First-principles data

formula, symmetry, system, functional, remark, result
CaPtCN, P4/nmm, -, SCAN, -, average volume per atom 13 Å³ per atom
Mg2Mn2SiGe, Imma, -, rev-vdW-DF2, not the ground state, average volume per atom 16 Å³ per atom
Cd2HfSnO6, R3, -3% biaxial strain in the (0001) plane, TM, -, average volume per atom 12 Å³ per atom
ZrTi3N4O2, Cm, -, PBEsol, -, enthalpy of formation -2.0 eV per atom
Ba4GeP, P4/mmm, -, SCAN, doubtful: it includes the strain energy of another functional's geometry, enthalpy of formation -0.8 eV per atom
Au5InSb, P4/mmm, -, PBEsol, -, density of states within about 0.2 eV of the Fermi energy 0.325 states/eV per atom
CsRbLi2HfSe4, P2, -, LDA, -, electron effective mass 0.60 mₑ
Al6As5Sb, P-4m2, -, GW (G₀W₀@HSE06), -, computed energy gap 1.9 eV
MgCdZnO3, P-3m1, -1% uniaxial strain along [0001], PBEsol, doubtful, direction-averaged optical dielectric constant 5.061; zero-frequency electronic refractive index (directional average) 2.250
B7N2P4As, R3m, -, r2SCAN, -, electron effective mass 0.31 mₑ
AlB2N3, P6_3mc, at 4 GPa, PET-OMAD-S (machine-learned potential), -, average volume per atom 7 Å³ per atom
CdZnPb2Bi4, I-4, -, r2SCAN, -, average volume per atom 38 Å³ per atom
HfZr2Cu, P4/mmm, -0.8% biaxial strain in the (001) plane, r2SCAN, without LO-TO splitting, highest phonon wavenumber at q = 0 (without LO–TO splitting) 178 cm⁻¹
Sr2Pt3Cu, R-3m, -, r2SCAN, -, average volume per atom 19 Å³ per atom
Rb2NaInF6, I4/m, +2.4% biaxial strain in the (110) plane, PET-MAD-S 1.6 (machine-learned potential), doubtful, strain energy 4.955 meV per atom; mean in-plane stress (negative in compression) 1.903 GPa
SrAuF5, P-1, -, rVV10, doubtful: it includes the strain energy of another functional's geometry, enthalpy of formation -2.4 eV per atom
Pb3HgSeTe3, Amm2, -, HISS, -, bulk elastic modulus 29 GPa
InGa3P3As, R3m, -1% biaxial strain in the (0001) plane, r2SCAN, without LO-TO splitting, highest phonon wavenumber at q = 0 (without LO–TO splitting) 374 cm⁻¹
Zr2Pt2GaAs, I-42d, -, PBEsol, doubtful, static dielectric constant κ 22
Mo3Se4TeS, Cm, -, r2SCAN+rVV10, doubtful: the gap is so narrow that the bands may be inverted, electron effective mass 0.97 mₑ
half-Heusler MgPtSb, -, -1% biaxial strain in the (110) plane, r2SCAN, -, average volume per atom 21 Å³ per atom
BaYCuSe3, Cmcm, -3% biaxial strain in the (001) plane, DD-r2SCANH+SOC, -, computed smallest direct gap 2.220 eV
SnGeSeTe, R3m, at 1.5 GPa, r2SCAN+SOC, -, average volume per atom 27 Å³ per atom
Hg2Be3S4Se, R3m, -, optB86b-vdW, doubtful: it includes the strain energy of another functional's geometry, enthalpy of formation -0.6 eV per atom